First-principles data

When gold hopping between interstitial positions in BAs (zinc-blende, singly positive) is calculated with RPA+ on r2SCAN's orbitals (remark: this method missed its lab check), the activation energy for 3D migration is 0.65 eV.

We ran r2SCAN with HSE06 band edges on interstitial hydrogen in CdMg5S6 (C2/m) (Δμ at the growth limit of lowest defect ΔH_f) (remark: further charges may be stable) and found that its defect formation energy ΔH_D,q (q = +1, E_F = E_V) is 0.35 eV and its defect formation energy ΔH_D,q (q = -1, E_F = E_V) is 5.52 eV.

When nitrogen on the selenium site in Ge8Se7S (P-1) (on the 2i (0.39, 0.41, 0.65) site) is calculated with HSE06 (remark: further charges may be stable), the trap level E_t − E_v (0/-1) is 0.08 eV and the trap depth E_c − E_t (0/-1) is 1.34 eV.

When a fluorine monovacancy in SrSbS2F (P-1) (2i site at (0.0, 0.25, 1.0), under the growth conditions most favorable for the defect) is calculated with r2SCAN+rVV10 with HSE06 band edges, the formation energy with the Fermi level at midgap is 0.14 eV.

When AuCdCsS2(111) (Cmme) (outermost layer a half layer of Au, subsurface Cs, from the bulk band edges) is calculated with r2SCAN+rVV10, the IP is 4.34 eV.

We ran r2SCAN+rVV10 with HSE06 band edges on Cl on S's site in 1T-TiS2 (P-3m1) (in the growth that favours it most) and found that its formation energy with the Fermi level at midgap is -0.06 eV.

We ran r2SCAN on BaZnCO3F2(10-10) (P6_3/m) (outermost layer a half layer of Ba, subsurface O) and found that its surface energy σ is 0.77 J/m².

When Ga4V2Zr(101) (I4/mmm) (outermost layer 2 Ga, subsurface V) is calculated with r2SCAN, the E_vac − E_F is 4.62 eV.

When a bismuth monovacancy in BiSb3Te6 (R-3m) (Δμ at the growth limit of lowest defect ΔH_f) is calculated with r2SCAN+rVV10 with HSE06 band edges, the defect formation energy ΔH_D,q (q = +1, E_F = E_V) is 1.24 eV, the defect formation energy ΔH_D,q (q = 0, E_F = E_V) is 0.87 eV, the defect formation energy ΔH_D,q (q = -1, E_F = E_V) is 0.87 eV, the defect formation energy ΔH_D,q (q = -2, E_F = E_V) is 0.88 eV and the defect formation energy ΔH_D,q (q = -3, E_F = E_V) is 0.89 eV.

When the (001) surface of BaRh2Si9 (C2/c) (ending in Si over 2 Si) is calculated with r2SCAN, the E_vac − E_F is 4.36 eV.

We ran r2SCAN on Ga4Zn4Y3(001) (Immm) (outermost layer Ga, subsurface 2 Zn) and found that its E_vac − E_F is 4.45 eV.

We ran r2SCAN+rVV10 on ZnCdTe2(30-1) (Cm) (outermost layer ZnCdTe2, subsurface ZnCdTe2, from the bulk band edges) and found that its IP is 5.44 eV.